Simulation summary

crystal & space group & method & density of states within about 0.4 eV of the Fermi energy [states/eV per atom] \\
\hline
YTiNbIr2 & I-4m2 & r2SCAN+SOC & 0.636 \\
VWIr2 & Imma & HISS & 0.345 \\